DFT results

formula, space group, case, theory, average volume per atom [A^3/atom]
Pb2CdS2Se, Cm, ε_biax = +2% in the (001) plane, SevenNet-l3i5 (machine-learned potential), 27.8